Calculated properties

DFT-r2SCAN predicts that La3CoSn7 [Amm2, #38] has an interband imaginary permittivity ε″ at 3 eV of 15 and an interband imaginary permittivity ε″ at 5 eV of 7.9. DFT-r2SCAN predicts that Ag8Ga2Sn [Imm2, #44] has an interband imaginary permittivity ε″ at 3 eV of 8.2 and an interband imaginary permittivity ε″ at 5 eV of 4.0. DFT-r2SCAN predicts that Cu3Ag2In8 [Cmmm, #65] has an interband imaginary permittivity ε″ at 3 eV of 6.1 and an interband imaginary permittivity ε″ at 5 eV of 3.2. DFT-r2SCAN predicts that CrMnRuGe [F-43m, #216] has an interband imaginary permittivity ε″ at 0.5 eV of 24, an interband imaginary permittivity ε″ at 0.75 eV of 8.9, an interband imaginary permittivity ε″ at 1 eV of 7.7, an interband imaginary permittivity ε″ at 1.25 eV of 9.6, an interband imaginary permittivity ε″ at 1.5 eV of 18 and an interband imaginary permittivity ε″ at 2 eV of 19. DFT-r2SCAN predicts that Ca2Ni2GeSi [P4mm, #99] has an interband imaginary permittivity ε″ at 3 eV of 6.8 and an interband imaginary permittivity ε″ at 5 eV of 6.3. DFT-r2SCAN predicts that Sc3AgGa2 [P-3m1, #164] has an interband imaginary permittivity ε″ at 0.5 eV of 38, an interband imaginary permittivity ε″ at 0.75 eV of 19, an interband imaginary permittivity ε″ at 1 eV of 22, an interband imaginary permittivity ε″ at 1.25 eV of 23, an interband imaginary permittivity ε″ at 1.5 eV of 23 and an interband imaginary permittivity ε″ at 2 eV of 18. DFT-r2SCAN predicts that BaZn12 [I4/mmm, #139] has an interband imaginary permittivity ε″ at 3 eV of 10 and an interband imaginary permittivity ε″ at 5 eV of 3.0. DFT-r2SCAN predicts that Mg3Pt5 [Pbam, #55] has an interband imaginary permittivity ε″ at 0.5 eV of 93, an interband imaginary permittivity ε″ at 0.75 eV of 63, an interband imaginary permittivity ε″ at 1 eV of 44, an interband imaginary permittivity ε″ at 1.25 eV of 39, an interband imaginary permittivity ε″ at 1.5 eV of 33 and an interband imaginary permittivity ε″ at 2 eV of 22.